Computed values

Al3PSe2S (space group Cm) by r²SCAN+rVV10 -> mean atomic volume 18.8 A^3/atom
V5SiC2(121) surface (space group Immm, orthorhombic) by r²SCAN -> surface energy γ 2.61 J/m^2
CaCu5-type LaCu5 by r²SCAN -> mass density 8.14 g/cc, decomposition energy (negative if stable) -12 meV per atom, cohesive energy 4.04 eV atom⁻¹, DOS at EF 0.63 per eV per atom
Mg3NiRh2(110) surface (space group Cmmm, orthorhombic), spin polarization neglected by r²SCAN -> work function 3.93 eV
Cd4BeTe5 (space group Imm2, orthorhombic) by r²SCAN+rVV10 -> net magnetic moment μ 0.00 μB per atom
tetragonal Sr2NiWO6 by r²SCAN -> K0 156 GPa
Zr3TaN2 (space group P2_1/m, monoclinic), point defect V_N^{0}, N-rich by r²SCAN -> formation enthalpy 3.91 eV
Hf3TiN4(01-18) surface (space group R-3m, rhombohedral), slab: large by RPBE -> Ead of F using RPBE -2.466 eV
Ti3MoC3 (space group Cmcm, orthorhombic), dilute-limit Se incorporation by r²SCAN -> heat of solution of selenium on the carbon sublattice 1.14 eV, solution energy of Se on the C site at saturation 3.04 eV, ΔV per Se-for-C substitution 11.9 Å^3
wurtzite GaP (space group P63mc) by r²SCAN, without spin-orbit coupling, over all directions -> CBM effective mass 0.30 m0 [experiment: GaP (F-43m): electron mass 0.34 m_e (300 K, optical)]
NbFeAl (space group Cmcm, orthorhombic) by r²SCAN -> max. atomic moment 2.40 Bohr magnetons, magnetization 0.00 T, absolute spin polarisation at the Fermi level 0.00 %, energy change from FM to the most stable non-FM ordering -16 meV per magnetic atom
KCu9Si4 (space group I4/mcm, tetragonal) by r²SCAN -> mean atomic volume 13.5 A^3/atom
Cu2SiSeS2(100) surface (space group Imm2, orthorhombic) by r²SCAN (remark: on (100), C next to Si, H to S and Si) -> dissociation barrier of adsorbed CH4 (r2SCAN) 1.60 eV, activation barrier Ea for dissociative adsorption of CH4(g) calculated with the r2SCAN functional 1.528 eV, TS energy for CH4 bond scission calculated with the r2SCAN meta-GGA 1.53 eV
CoTeO3(001) surface (space group Pnma, orthorhombic) by r²SCAN -> E_ads of OH (r2SCAN) 0.68 eV, E_ads of OOH (r2SCAN) 3.82 eV, adsorption energy of OH relative to that of OOH at the r²SCAN level -3.149 eV
Ca3IrZn2 (space group Pnma, orthorhombic) by GGA-PBEsol -> K0 40 GPa
Ti3SnO8(100) surface (space group P2/m, monoclinic) by r²SCAN -> r2SCAN E_ads(H2, molecular) -0.12 eV
ErNiP (space group P63/mmc) by r²SCAN -> mass density 8.71 g/cc, decomposition energy (negative if stable) -54 meV per atom, DOS at EF 0.43 per eV per atom
BaAg9Zn2 (space group I4_1/amd, tetragonal) by r²SCAN -> enthalpy of formation -0.10 eV atom⁻¹
SrZrGe2O7 (space group C2, monoclinic) by r²SCAN (remark: with most of the surface rearranged) -> flatness of the crystal's equilibrium form 1.07
HfTeSe4 (space group P2/m, monoclinic) by optB86b-vdW -> barrier height for layer gliding 2.12 meV Å⁻², interlayer sliding barrier (at the harder gap if there are two) 2.12 meV Å⁻²
Zr3Mn4Si4 (space group Immm) by r²SCAN -> enthalpy of formation -0.67 eV atom⁻¹
K2NiF4-type Ca2SiO4 (space group I4/mmm), interstitial Al by the study of a defect (r²SCAN, against HSE06's band edges) -> defect formation energy at mid-gap under the most favorable growth conditions 4.99 eV, midgap interstitial formation energy E_form relative to the elemental phase 4.21 eV
Ni3In6Pb (space group Pmmn, orthorhombic) by r²SCAN -> K0 75 GPa
BaMgSbF (space group P4/nmm, tetragonal) by HSE -> calculated Eg^dir 1.75 eV